Calculated properties

compound  space group  system  functional  remark  formation energy per atom [eV/atom]  lab value
cubic MnIr$_3$  #221  -  MACE-MPA-0 (machine-learned potential)  -  -0.20  -
tetragonal BaZnAl$_3$  #119  -  MS0  doubtful: it includes the strain energy of another functional's geometry  -0.29  -
tetragonal AgCuGa$_2$Se$_4$  #82  -  BLYP  doubtful: it includes the strain energy of another functional's geometry  -0.47  -
TaIrRhZn  I-4m2  -  HSE06 hybrid DFT  -  -0.77  -
tetragonal Ti$_2$Ru$_3$Al  #123  -  r2SCAN meta-GGA  -  -0.85  -
tetragonal Ca$_5$Mg$_4$Al  #123  -  PET-OMat-S (machine-learned potential)  -  -0.10  -
trigonal Sc$_3$Pd$_2$Cu  #164  -  r2SCAN+SOC  doubtful: it includes the strain energy of another functional's geometry  -0.72  -
trigonal PtSnMoS$_6$  #149  -  r2SCAN meta-GGA  doubtful: it includes the strain energy of another functional's geometry  -0.45  -
rhombohedral B$_6$P  #166  -  r2SCAN meta-GGA  doubtful: it includes the strain energy of another functional's geometry  -0.32  formation enthalpy -129.7 kJ/mol, or -0.19204 eV/atom (298 K, from white phosphorus; uncertainty up to 25 kcal/mol; assumed Debye temperature used, vapour equilibrium)
trigonal In$_4$Sn$_4$Bi$_3$Sb  #156  -  MACE-MPA-0 (machine-learned potential)  -  0.02  -
SrPb2Sn3Se9  C2  -  DFT (PBEsol)  -  -0.47  -
rhombohedral NbS$_2$H  #160  nanosheet, 1 layer  r2SCAN+D3(BJ)  -  -0.98  -